Calculations on LaSe2F (P-1) with r2SCAN yield an electron effective mass m* of 0.52 m_e.
Calculations on Al1 K1 S4 Sn1 (I-4, #82) with r2SCAN+rVV10 yield an electron effective mass m* of 0.88 m_e.
Calculations on C14H12CdN4OS2 (C2/c, #15) with r2SCAN+rVV10 yield an electron effective mass m* of 2.40 m_e.
With r2SCAN+U, we obtain for Bi2 Mn1 Ni1 O6 (R3, #146) an electron effective mass m* of 0.70 m_e.
Calculations on C6H8CuN10O2 (P2_1/c, #14) with r2SCAN+rVV10 yield an electron effective mass m* of 15.00 m_e.
Calculations on Mg1 O8 Ti4 (F-43m, #216) with r2SCAN+U yield an electron effective mass m* of 1.80 m_e.
Calculations on Al2 Ba1 Se2 Te2 (Cccm, #66) with r2SCAN+rVV10 yield an electron effective mass m* of 0.45 m_e.
Calculations on Br6 Np1 Sr1 (C2/m, #12) with r2SCAN+rVV10 yield an electron effective mass m* of 7.60 m_e.
With r2SCAN, we obtain for Ba4 Li1 Np3 O12 (Im-3m, #229) an electron effective mass m* of 31.00 m_e.
Calculations on O7 Pb2 Y2 (Fd-3m, #227) with r2SCAN yield an electron effective mass m* of 0.35 m_e.
Calculations on Cs1 I1 Mn1 O6 (P312, #149) with r2SCAN yield an electron effective mass m* of 2.70 m_e.
With r2SCAN, we obtain for Cr1 Cs1 H6 Na2 (Pnnm, #58) an electron effective mass m* of 0.77 m_e.
Calculations on Ca1 Cl6 Mg1 Sn1 (P-31c, #163) with r2SCAN+rVV10 yield an electron effective mass m* of 1.20 m_e.
Calculations on H1 Si1 Te1 (C2/m, #12) with r2SCAN+rVV10 yield an electron effective mass m* of 0.48 m_e.
Calculations on Hf2 La1 Li1 N4 (Cmcm, #63) with r2SCAN yield an electron effective mass m* of 0.40 m_e.
Calculations on Cr3 O13 P3 Zn1 (P2_1/m, #11) with r2SCAN+U yield an electron effective mass m* of 5.20 m_e.
With r2SCAN+rVV10, we obtain for C3H5NO2SZn (P212121) an electron effective mass m* of 2.10 m_e.
With r2SCAN+rVV10, we obtain for Br8 Cs1 K2 Tc1 (P2/m, #10) an electron effective mass m* of 0.07 m_e.
Calculations on Rb2Pu3RuO12 (P2) with r2SCAN yield an electron effective mass m* of 6.60 m_e.
Calculations on Cr1 Na2 Se6 Zr2 (C2/m, #12) with r2SCAN yield an electron effective mass m* of 1.10 m_e.
Calculations on RaLaCuO2(BO3) (P4bm) with r2SCAN yield an electron effective mass m* of 0.97 m_e.
Calculations on C13H11F6N4P (P2_1/m, #11) with r2SCAN+rVV10 yield an electron effective mass m* of 21.00 m_e.
Calculations on F5 In1 Li1 Rb1 (C2/c, #15) with r2SCAN yield an electron effective mass m* of 0.68 m_e.
With r2SCAN, we obtain for Ba3In2O6 (I4/mmm) an electron effective mass m* of 0.39 m_e.